Fe3Al2Si4 (Cmcm); r2SCAN; T_c (μ* = 0.10) 0.00 K; T_c (μ* = 0.16) 0.00 K
CdMg2Se2Te (Cmc21), T/K = 300; r2SCAN+rVV10; ω at 50% κ_ph accumulation (100 nm grains) 47 1/cm; ω at 90% κ_ph accumulation (100 nm grains) 113 1/cm
FInO3Se (P-1); r2SCAN; specific heat at constant volume at 298 K 0.449 kJ/(kg K)
Pb2CdI6 (P-31m), at 300 K; r2SCAN+rVV10; median v_g of heat-carrying phonons along the direction of lowest κ 0.78 km s⁻¹; median relaxation time of heat-carrying phonons along the lowest-κ direction 22 ps